Calculated properties

r²SCAN gives Pb at the Σ5 (310)[001] symmetric tilt grain boundary in fcc Cu (substituting for Cu 2.1 Å from the boundary plane, one solute atom per 0.81 nm²) (remark: this method missed its lab check) a segregation energy from a substitutional site in bulk Cu (negative if bound) of -0.54 eV.